Computed values

## amorphous SiO2 film surface with an areal OH density of 4.1/nm², reaction [C2H3O2]* + Ru(dmpd)2 → dmpd* + [C2H3O2]Ru(dmpd) (Ru(dmpd)2 = bis(2,4-dimethylpentadienyl)ruthenium) at a full inhibitor layer of acetic acid (bound by AcOH + OH* → C2H3O2* + H2O; 3.4 per nm²), less one molecule per cell,, 1.45 nm² slab cell, gas phase at 10 Pa
transition-state theory on ωB97M-V//r2SCAN+rVV10 results
remark: not checked against measurements; a higher saddle may lie on the way; a lower path may exist; a spectator ligand has slipped on or left its metal; from a constrained structure, not a true saddle; one patch of a glass that a learned potential made; the slab has a lower form; with estimated vibrations
log10 of the net rate per site in s⁻¹, ignoring competing reactions (150 °C): -41.2
log10 of the net rate per site in s⁻¹, ignoring competing reactions (250 °C): -33.6
log10 of the net rate per site in s⁻¹, ignoring competing reactions (350 °C): -28.4